Calculated properties

r2SCAN gives Mg4Rh2In3 (C2/m) a free-carrier plasma energy without interband screening of 4.86 eV, a minimum Drude plasma frequency over polarization directions of 4.10 eV, a lowest volume plasmon energy E_p of 12.87 eV, a Q_LSP (−ε′/ε″) at 633 nm of 0.26, a solar-weighted absorptance of an optically thick sample of 39 % and a daylight transmittance of a 10 nm film of 32 %.
r2SCAN gives orthorhombic Na2Si2S5 (Cmcm) a ⟨q_Bader⟩(Na) of 0.88 e, a ⟨q_Bader⟩(Si) of 2.70 e and a ⟨q_Bader⟩(S) of -1.43 e.
r2SCAN gives tetragonal Zr4GeSb (P4/mcc) a Zr 4d PDOS per atom integrated over occupied states of 3.1, a centroid of the occupied Zr 4d PDOS (E_F = 0) of -1.66 eV, a Ge 4s PDOS per atom integrated over occupied states of 1.3, a centroid of the occupied Ge 4s PDOS (E_F = 0) of -9.12 eV, a Ge 4p PDOS per atom integrated over occupied states of 3.0 and a centroid of the occupied Ge 4p PDOS (E_F = 0) of -3.09 eV.
r2SCAN gives tetragonal Ni5SnGe (nickel tin germanide) (P4/mmm) a theoretical SOC-corrected band gap of 0.00 eV.